| Formula | Space group | Method | Remark | Result |
|---|---|---|---|---|
| RbMnO2 | I-42d | r2SCAN+U | - | current spin polarization along the optimal direction 0.00 %; maximal altermagnetic spin-splitting energy 0.00 eV; avg. altermagnetic splitting ΔE_avg 0.000 eV; E(lowest non-altermagnetic order) − E(lowest altermagnetic order) -104.3 meV per magnetic atom |
| cerium manganese indium chloride (CeMnInCl6) | P4_2nm | r2SCAN+U | not an altermagnet | current spin polarization along the optimal direction 0.00 %; maximal altermagnetic spin-splitting energy 0.00 eV; avg. altermagnetic splitting ΔE_avg 0.000 eV |
| neodymium cobalt silicide (NdCoSi) | I4_1md | r2SCAN | not an altermagnet, but too close in energy to one to be ranked | current spin polarization along the optimal direction 0.00 %; maximal altermagnetic spin-splitting energy 0.00 eV; avg. altermagnetic splitting ΔE_avg 0.000 eV |
| manganese vanadium oxide (MnVO4) | Cm | r2SCAN+U | not an altermagnet | current spin polarization along the optimal direction 0.00 %; maximal altermagnetic spin-splitting energy 0.00 eV; avg. altermagnetic splitting ΔE_avg 0.000 eV |
| Cu2GeO4 | I4_1/a | r2SCAN+U+rVV10 | not an altermagnet | current spin polarization along the optimal direction 0.00 %; maximal altermagnetic spin-splitting energy 0.00 eV; avg. altermagnetic splitting ΔE_avg 0.000 eV |
| barium chromium ruthenium hydride (BaCrRuH7) | P4_2/mmc | r2SCAN | not an altermagnet | current spin polarization along the optimal direction 0.00 %; maximal altermagnetic spin-splitting energy 0.00 eV; avg. altermagnetic splitting ΔE_avg 0.000 eV |
| Lu2CuO4 | I4/mmm | r2SCAN+U | not an altermagnet | current spin polarization along the optimal direction 0.00 %; maximal altermagnetic spin-splitting energy 0.00 eV; avg. altermagnetic splitting ΔE_avg 0.000 eV |
| Mn4SiO10 | P42/mnm | r2SCAN+U | not an altermagnet | current spin polarization along the optimal direction 0.00 %; maximal altermagnetic spin-splitting energy 0.00 eV; avg. altermagnetic splitting ΔE_avg 0.000 eV |
| Er4Fe2NiCuC4 | P4_2/mmc | r2SCAN | - | current spin polarization along the optimal direction 75 %; maximal altermagnetic spin-splitting energy 0.82 eV; avg. altermagnetic splitting ΔE_avg 0.163 eV; E(lowest non-altermagnetic order) − E(lowest altermagnetic order) 15.4 meV per magnetic atom |
| Mn2VO6 | P42/mnm | r2SCAN+U | not an altermagnet | current spin polarization along the optimal direction 0.00 %; maximal altermagnetic spin-splitting energy 0.00 eV; avg. altermagnetic splitting ΔE_avg 0.000 eV |
| BaCuB2O5 | C2 | r2SCAN+U | not an altermagnet | current spin polarization along the optimal direction 0.00 %; maximal altermagnetic spin-splitting energy 0.00 eV; avg. altermagnetic splitting ΔE_avg 0.000 eV |
| SrSmCrRuO6 | P2_1 | r2SCAN | - | current spin polarization along the optimal direction 0.00 %; maximal altermagnetic spin-splitting energy 0.00 eV; avg. altermagnetic splitting ΔE_avg 0.000 eV; E(lowest non-altermagnetic order) − E(lowest altermagnetic order) -64.7 meV per magnetic atom |